Within r2SCAN, RbNaO(001) surface (space group No. 129) (outermost layer Rb, subsurface O) (remark: The ionisation energy lies outside the usual range, so it may be wrong) is found to have a surface energy σ of 0.22 J/m^2.
Within r2SCAN, TbCo2B2(101) surface (space group No. 139) (outermost layer B, subsurface Co) is found to have a surface energy σ of 2.68 J/m^2.
Within r2SCAN, BaAl2Sb2O7(01-12) surface (space group No. 155) (outermost layer SbO, subsurface O) is found to have a surface energy σ of 0.94 J/m^2.
TbMgCo4(100) surface (space group No. 216) (outermost layer half a layer of Mg, subsurface 2 Co) was studied in r2SCAN, where its surface energy σ equals 1.80 J/m^2.
The (10-1) surface of C16H12CdCl2N4O2 (space group C2/c) (ending in H over H (out of CH), half a plane of C, C (out of CH), H (out of CH), half a plane of C, C (out of CH), H and C) was studied in r2SCAN+rVV10, where its surface energy σ equals 0.13 J/m^2.
Within r2SCAN, B2 ScMg(111) surface (outermost layer half a layer of Mg, subsurface Sc) is found to have a surface energy σ of 1.34 J/m^2.
Within r2SCAN, Sc5Ir4Si10(110) surface (space group No. 127) (outermost layer half a layer of Sc, subsurface 2 Si) is found to have a surface energy σ of 1.52 J/m^2.
Within r2SCAN, the (110) surface of ScNi (space group Pm-3m) (ending in ScNi over ScNi) is found to have a surface energy σ of 1.45 J/m^2.
Within r2SCAN, La2Te4O11(101) surface (space group No. 15) (outermost layer Te, subsurface O) is found to have a surface energy σ of 0.34 J/m^2.
Within r2SCAN, AlV3O9(001) surface (space group No. 15) (outermost layer half a layer of AlO, subsurface O) is found to have a surface energy σ of 0.62 J/m^2.
The (001) surface of KNa2FeO3 (space group Pnma) (ending in 2 Na over O) was studied in r2SCAN+U, where its surface energy σ equals 0.97 J/m^2.
BaBiO2I(130) surface (space group No. 63) (outermost layer BaBiO2I, subsurface BaBiO2I) was studied in r2SCAN, where its surface energy σ equals 0.36 J/m^2.